hydroxylated (010) face of beta-Ga2O3 bearing 5.8 terminal and 5.8 bridging OH groups per square nanometer, C atom (in C6H18N3Ti; bonded to 3 H and N; one of 6 alike) of the adsorbed product of the step O-H* + Ti(NMe2)4 → O-Ti(NMe2)3* + HNMe2, coverage 0.73 per nm² | r2SCAN+rVV10 (remark: the product may have lower forms) | smallest bonded C–H distance: 1.09 Å | longest C-H bond distance: 1.10 Å | length of the C–N bond: 1.45 Å | height along the surface normal, measured from the adsorbate-free slab's topmost heavy atom: 2.1 Å
pristine monoclinic ZrO2(001), surface Zr atom (bonded to 6 O, and to O of the adsorbate; 1.1 Å below the adsorbate-free surface's top heavy atom) beside reacted acetylacetone (enol) (split into C5H7O2 (on Zr) and H (on O)), coverage 0.93 per nm² | r2SCAN on r2SCAN+rVV10 geometries (remark: the surface is metastable, as it has a lower form; other products may be lower) | Bader effective charge of zirconium in the ground state: 2.63 e | Bader atomic charge q(Zr) in the core-hole final state, hole charge counted: 2.68 e
OH-terminated amorphous SiO2 (4.1 OH nm⁻²), band of the Si-O stretch of OH bonded to Si (mixed with the bend of OH bonded to Si; motion of the slab's own bonds; the higher in wavenumber of 2 such; one mode per cell) at the reacting site before the step O-H* + O-SiCl3* → (O)2SiCl2* + HCl (earlier: SiCl4 binds at O-H and loses Cl as HCl), 1.5 nm² cell | GGA-PBEsol (remark: not checked against measurements; one small patch, and a learned potential made the glass) | out-of-plane IR intensity per cell: 38 km/mol
amorphous oxide of In and Ga in the atomic ratio 2:1, In atom (bonded to 6 O; 3.66 Å from the defect) at an O vacancy with one H 4.3 Å away (charge -1; as H on metal; the missing O was bonded to 2 In and 1 Ga; the metals nearest to the vacant site are In at 1.8 Å, In at 2.0 Å, In at 2.2 Å, In at 2.3 Å and In at 3.8 Å) | r²SCAN (remark: such values missed their lab check, which had only other elements; a learned potential made the glass; it may ionize in a larger cell; metals trap two of the electrons, and in HSE06 such forms are almost never as stable as charge +1; the sign means little, as η is near 1) | indium-115 quadrupolar coupling C_Q: 173 MHz | electric field gradient asymmetry parameter: 1
diamond cubic silicon, Bi–Sb complex (Bi(Si)–Sb(Si)), net spin 1 μB at charge +1 and 0 μB at charge 0 | HSE (remark: it has rearranged away from the named sites; the pair isn't bound at some charges; one vibration describes it poorly; such values missed their lab check) | mean number of phonons emitted (Huang–Rhys factor) on relaxing in charge state +1 from the charge 0 geometry: 52 | effective vibrational energy ħΩ of the charge +1 state along the +1/0 configuration coordinate: 8 meV | effective vibrational energy ħΩ of the charge 0 state along the +1/0 configuration coordinate: 9 meV | luminescence band width at 0 K for capture of a hole by the defect with charge 0: 0.10 eV
amorphous oxide of Ga and Zn in the atomic ratio 1:1, Zn atom (bonded to 4 O; 4.00 Å from the defect) at an O vacancy holding one H (charge +1; as H on metal; the missing O was bonded to 2 Ga and 2 Zn; nearest metals Ga at 1.8 Å, Ga at 2.1 Å, Zn at 2.4 Å, Zn at 2.4 Å and Zn at 3.5 Å) | r²SCAN (remark: such values missed their lab check; a learned potential made the glass) | ⁶⁷Zn quadrupolar coupling constant C_Q: 20.5 MHz | electric field gradient asymmetry parameter: 0.12
amorphous In-Ga-Zn oxide (In:Ga:Zn = 4:2:3), H atom (neighbours Ga at 1.62 Å (which has 2 O), In at 2.06 Å (5 O); nearest O at 2.36 and 2.48 Å) at an O vacancy with one H 2.8 Å away (charge 0; as H on metal; the missing O was bonded to 2 In and 1 Ga; the metals nearest to the vacant site are Ga at 1.8 Å, Ga at 2.3 Å, In at 2.4 Å, Zn at 2.5 Å and In at 2.9 Å) | r²SCAN (remark: a learned potential made the glass; it may ionize in a larger cell; this form is never the stable one in HSE06) | s-projected atomic spin population (PAW sphere): 0.041 electrons
In-Ga-Zn oxide (amorphous, 3:2:1 metal atomic ratio), O atom (of a hydroxyl; neighbours Zn at 1.97 Å (which has 5 O), Zn at 2.16 Å (4 O), In at 2.22 Å (6 O); H at 0.984 Å; 0.98 Å from the defect) at interstitial H (charge +1; as a hydroxyl; nearest metals Zn at 2.4 Å, In at 2.5 Å, Zn at 2.5 Å, Ga at 2.6 Å and Zn at 2.7 Å), 1 eV broadening, energy scale calibrated to ZnO's measured peak | LAK with a full core hole on r2SCAN geometries (remark: not checked against measurements; a learned potential made the glass) | O K-edge XAS cross section at the maximum of the sole peak: 1.57 Mb
amorphous oxide of Ga and Zn in the atomic ratio 2:1, Ga atom (bonded to 4 O at 1.78 to 1.90 Å) (the higher in coupling of 2 such), defect-free, quenched sample 7 | r2SCAN with semicore states (remark: such values missed their lab check; a learned potential made the glass; the sign means little, as η is near 1) | gallium-71 quadrupolar coupling C_Q: 33.5 MHz
bulk CrF3 (R-3c), etch reaction CrF3(s) + H(Me2amd)(g) → CrF2(Me2amd)(g) + HF(g) (Me2amd = N,N'-dimethylacetamidinate) | HSE06-D3(BJ)//r2SCAN+rVV10 (remark: only r2SCAN+rVV10 has a lab check's verdict) | overall reaction energy per atom removed: 3.04 eV
wurtzite GaN (P63mc), Ca on Ga's site next to Li on Ga's site, charge -2, spin 1/2, about Cs symmetry, nucleus: Ca with 5 N at 2.19 to 2.93 Å, part of the defect, 2.19 Å from the atom with the most spin | PBEsol on HSE06 geometries (remark: the isotropic part lacks core polarization) | a_iso for calcium-43: -5.94 MHz | anisotropic ⁴³Ca hyperfine constant b (A∥ = a + 2b): -6.37 MHz
cubic AlOs (Pm-3m), unsupported 4.03-nm-thick nanosheet with (110) faces, made, 19 atomic layers | PBEsol on rescaled r2SCAN geometries | g(E_F), electronic density of states per atom at the Fermi level: 0.699 states/(eV atom)
the gas-phase oxidative addition NbCp(CO)3 + CH4 → NbH(CH3)Cp(CO)3 | ωB97M-V//ωB97X-D3(BJ) (remark: this method missed its lab check on activation energies; part of the path wasn't followed, so the barrier may be higher) | H(TS) − H(separated reactants) at 298 K on the singlet (S = 0) surface: 65.5 kJ/mol
alpha-silicon nitride (P31c), Er dopant on a Si site (Er(Si)), on the 6c site with 4 N neighbours at a mean 1.74 Å | DD-RSH-CAM (remark: this charge state isn't settled) | Er–N nearest-neighbour bond length for charge -3: 2.10 Å | Er off-site displacement, q = -3: 0.23 Å | Er–N nearest-neighbour bond length for charge -5: 2.11 Å | Er off-site displacement, q = -5: 0.40 Å
hydroxylated m-HfO2(-111) surface with 2.3 nm⁻² terminal and 2.3 nm⁻² bridging OH, reaction OH* + N2H4 → NHNH2* + H2O (surface group's replacement), 1.31 nm² cell | HSE06-D3(BJ)//r2SCAN+rVV10 (remark: not checked against measurements) | energy change on reactant adsorption (adsorbed minus separated): -1.72 eV | ΔE_rxn (separated reactants → separated products): -0.20 eV | energy of reaction with all products still adsorbed, relative to the isolated reactants: -0.90 eV | desorption energy of the gaseous byproduct: 0.71 eV
H2_ads + O_ads -> OH_ads + H_ads on RuAl(110) (mixed Al/Ru-terminated) | r2SCAN+rVV10//rev-vdW-DF2 (remark: not checked against measurements; the slab's lower magnetic state isn't used) | ΔE of reaction with adsorbates at infinite separation: 0.14 eV
Ag/Ag(2 ML)/Mo(110) (single adatom, pseudomorphic film) | transition-state theory on PBEsol with r2SCAN+rVV10's prefactor (remark: not checked against measurements; probably depends on the cell's size; the added element's arrangement is assumed) | per-path rate constant for hopping in the lowest-barrier direction at 25 °C: 9.1e+07 s⁻¹ | per-path rate constant for hopping in the lowest-barrier direction at 100 °C: 6.8e+08 s⁻¹ | per-path rate constant for hopping in the lowest-barrier direction at 250 °C: 6.7e+09 s⁻¹ | per-path rate constant for hopping in the lowest-barrier direction at 400 °C: 2.4e+10 s⁻¹
(111) facet of In2O3 in the bixbyite structure, hydroxylated to 3.4 bridging OH per nm², C atom (in C2H3O2; bonded to 2 O and C) of reacted acetic acid (split into C2H3O2 (on In) and H (on O)), coverage 0.56 per nm² | HSE06 ΔSCF on r2SCAN+rVV10 geometries (remark: not checked against measurements; other products may be lower; less sure, as electrons probably drifted into a level that the hole pulls down) | chemical shift ΔE_b of the carbon 1s binding energy relative to carbon bonded to 2 oxygen atoms and to carbon in AcOH vapour: -2.13 eV
decomposition of Al(CH3)2Cl* to Al(CH3)2* + Cl* over Al/Rh-terminated RhAl(110) in the presence of coadsorbed PF3 (3.0 nm⁻²), 1.01 nm² cell | r2SCAN+rVV10//rev-vdW-DF2 (remark: the same calculation in rev-vdW-DF2 missed its lab check on clean surfaces' barriers; the saddle has no imaginary mode on a rigid slab) | forward activation barrier from the adsorbed reactant: 0.28 eV | apparent activation energy relative to the gas-phase reactant: -1.44 eV | ΔΔE_TS (covered − clean, each vs. gas phase): 0.39 eV
one N2 molecule on free-standing monolayer 1H-MoS2 with two S vacancies, one in each face at the closest possible separation | rev-vdW-DF2 on r2SCAN+rVV10 geometries (remark: r2SCAN+rVV10 missed its lab check on the few such cases measured; one such state, which may not be the lowest) | chemisorbed-state energy referenced to the gas phase: -2.33 eV
one Zn adatom on O/TiN(111) (θ_O = 1 ML, O on the sites of the next N layer) | transition-state theory on RPBE (remark: the same calculation in r2SCAN+rVV10 missed its lab check on barriers; the search for paths was incomplete; an idealized termination; the prefactor is assumed, and may be tenfold off; only a scale, as the barrier is under 3 kT) | per-path rate constant for hopping in the lowest-barrier direction at 25 °C: 6e+12 s⁻¹ | per-path rate constant for hopping in the lowest-barrier direction at 100 °C: 7.5e+12 s⁻¹ | per-path rate constant for hopping in the lowest-barrier direction at 250 °C: 1.1e+13 s⁻¹ | per-path rate constant for hopping in the lowest-barrier direction at 400 °C: 1.4e+13 s⁻¹
amorphous In-Ga-Zn oxide (In:Ga:Zn = 1:3:2), In atom (bonded to 5 O; to 6 O without the defect; 3.82 Å from the defect) at an O vacancy holding two H (charge 0; as two H on metals; the missing O was bonded to 1 Ga and 3 Zn; nearest metals Zn at 1.7 Å, Zn at 2.0 Å, Ga at 2.3 Å, Zn at 2.9 Å and Ga at 3.2 Å) | LAK on r2SCAN geometries (remark: such values missed their lab check, which had only other elements; a learned potential made the glass) | indium-115 quadrupolar coupling C_Q: 220 MHz
In-Ga-Zn oxide (amorphous, 2:1:1 metal atomic ratio), O atom (neighbours In at 2.08 Å (which has 4 O), In at 2.20 Å (5 O), In at 2.22 Å (5 O), In at 2.23 Å (5 O); 2.3 Å from the defect) at an O vacancy (charge 0; the missing O was bonded to 3 In; nearest metals In at 1.7 Å, In at 1.9 Å, In at 2.3 Å, In at 3.1 Å and Ga at 3.3 Å), 1 eV broadening, energy scale calibrated to ZnO's measured peak | r2SCAN with a full core hole (remark: not checked against measurements; a learned potential made the glass) | O K-edge absorption cross section at the 1st of 3 peaks: 0.91 Mb | absolute height of the 2nd of 3 peaks in the oxygen K-edge absorption spectrum: 0.84 Mb | O K-edge XANES peak cross-section (peak 3 of 3): 0.36 Mb
Ir(EtCp)(CO)2 + OH → Ir(cyclo[C(CH2CH2)CHCHCHCH])(CO)2 + H2O in the gas phase | transition-state theory with Eckart tunneling on PW6B95-D3(BJ)//ωB97X-D3(BJ) (remark: not checked against measurements) | common logarithm of the high-pressure limiting rate coefficient in cm³ molecule⁻¹ s⁻¹ at 100 °C: -12.0 | common logarithm of the high-pressure limiting rate coefficient in cm³ molecule⁻¹ s⁻¹ at 200 °C: -12.2 | common logarithm of the high-pressure limiting rate coefficient in cm³ molecule⁻¹ s⁻¹ at 300 °C: -12.4 | common logarithm of the high-pressure limiting rate coefficient in cm³ molecule⁻¹ s⁻¹ at 400 °C: -12.5